Simulation summary

Within HSE06 hybrid DFT, V2OF4 (space group C2/c) is found to have a computed minimum direct energy gap of 2.93 eV.
Within HSE06 hybrid DFT, TcLiKCl6 (space group P-31c) is found to have a computed minimum direct energy gap of 3.33 eV.
Within HSE06 hybrid DFT, TiZrCa2N4 (space group P2/m) is found to have a computed minimum direct energy gap of 1.06 eV and a computed fundamental gap including spin–orbit effects of 1.06 eV.
Within HSE06 hybrid DFT, Ti2CaO5 (space group Cmcm) is found to have a computed minimum direct energy gap of 4.73 eV and a computed fundamental gap including spin–orbit effects of 4.69 eV.
Within HSE06 hybrid DFT, C4H10CdN6OS2 (space group P2/c) is found to have a computed minimum direct energy gap of 5.05 eV and a computed fundamental gap including spin–orbit effects of 4.88 eV.
TbPO4 (space group I41/amd) was studied in HSE06 hybrid DFT (remark: 4f levels left out), where its computed minimum direct energy gap equals 7.97 eV.
Within HSE06 hybrid DFT, C15H15N5O2 (space group P-1) is found to have a computed minimum direct energy gap of 2.07 eV and a computed fundamental gap including spin–orbit effects of 2.07 eV.
Within r2SCAN meta-GGA, La2(CN2)NBr (space group Cmmm) is found to have a computed minimum direct energy gap of 2.62 eV.
V2Mg2O7 (space group P-1) was studied in GW (G₀W₀@r2SCAN), where its computed minimum direct energy gap equals 5.04 eV, its spectral weight of the quasiparticle peak at the VBM equals 0.74 and its Z factor at the conduction band edge equals 0.73.
Within HSE06 hybrid DFT, C8H12O8Si (space group P-421c) is found to have a computed minimum direct energy gap of 6.52 eV and a computed fundamental gap including spin–orbit effects of 6.52 eV.
Cm2OS2 (space group P21/c) was studied in r2SCAN meta-GGA, where its computed minimum direct energy gap equals 2.75 eV.
C13H13CuKN2O3S (space group P-1) was studied in HSE06 hybrid DFT, where its computed minimum direct energy gap equals 3.06 eV.
C9H12N2O7S (space group P-1) was studied in HSE06 hybrid DFT, where its computed minimum direct energy gap equals 4.07 eV and its computed fundamental gap including spin–orbit effects equals 4.05 eV.
Within HSE06 hybrid DFT, Mn2InTaO6 (space group R3) is found to have a computed minimum direct energy gap of 3.78 eV and a computed fundamental gap including spin–orbit effects of 3.70 eV.
CsPmS2O8 (space group P-3) was studied in HSE06 hybrid DFT (remark: 4f levels left out), where its computed minimum direct energy gap equals 7.29 eV.
Within r2SCAN+rVV10, Na3Rb2CsI6 (space group C2/m) is found to have a computed minimum direct energy gap of 4.24 eV and a computed fundamental gap including spin–orbit effects of 3.93 eV.
Within r2SCAN+rVV10, BiZnCl5 (space group C2/c) is found to have a computed minimum direct energy gap of 2.93 eV and a computed fundamental gap including spin–orbit effects of 2.16 eV.
Al2BiS4 (space group P4/nnc) was studied in HSE06 hybrid DFT, where its computed minimum direct energy gap equals 3.50 eV, its computed fundamental gap including spin–orbit effects equals 2.37 eV and its computed min. direct gap (incl. SOC) equals 2.46 eV.
Cd5V3O25P6 (space group C2/c) was studied in HSE06 hybrid DFT, where its computed minimum direct energy gap equals 3.25 eV.
Ra2PdH6 (space group Cmce) was studied in r2SCAN meta-GGA, where its computed minimum direct energy gap equals 2.16 eV and its computed fundamental gap including spin–orbit effects equals 2.12 eV.
C20H14CdO10 (space group P-1) was studied in HSE06 hybrid DFT, where its computed minimum direct energy gap equals 3.57 eV and its computed fundamental gap including spin–orbit effects equals 3.53 eV.
Cu2AgTlBr4 (space group I222) was studied in HSE06 hybrid DFT, where its computed minimum direct energy gap equals 3.67 eV, its computed fundamental gap including spin–orbit effects equals 2.94 eV and its computed min. direct gap (incl. SOC) equals 3.01 eV.
CsLiHgTe2 (space group I-4m2) was studied in r2SCAN+rVV10, where its computed minimum direct energy gap equals 1.12 eV and its computed fundamental gap including spin–orbit effects equals 0.90 eV.
Within HSE06 hybrid DFT, ordered PbSe0.25S0.75 (space group R-3m) is found to have a computed minimum direct energy gap of 0.78 eV, a computed fundamental gap including spin–orbit effects of 0.26 eV and a computed min. direct gap (incl. SOC) of 0.26 eV.
TlBr2F (space group C2/m) was studied in HSE06 hybrid DFT, where its computed minimum direct energy gap equals 2.73 eV, its computed fundamental gap including spin–orbit effects equals 2.52 eV and its computed min. direct gap (incl. SOC) equals 2.68 eV.
CuMoO4 (space group P21/c) was studied in HSE06 hybrid DFT, where its computed minimum direct energy gap equals 3.77 eV.
Within HSE06 hybrid DFT, BaNi(SO4)2 (space group C2/m) is found to have a computed minimum direct energy gap of 5.79 eV.
Na3AlCr2S6 (space group C2/m) was studied in HSE06 hybrid DFT, where its computed minimum direct energy gap equals 2.82 eV.
Within HSE06 hybrid DFT, U3Ba4O10 (space group C2) is found to have a computed minimum direct energy gap of 1.71 eV.
Within HSE06 hybrid DFT, double perovskite OsLa2LiO6 is found to have a computed minimum direct energy gap of 2.40 eV.
Within HSE06 hybrid DFT, C9H13NO6S (space group P21) is found to have a computed minimum direct energy gap of 5.36 eV and a computed fundamental gap including spin–orbit effects of 5.34 eV.
ZnAl4S7 (space group Pmn21) was studied in HSE06 hybrid DFT, where its computed minimum direct energy gap equals 4.30 eV and its computed fundamental gap including spin–orbit effects equals 4.19 eV.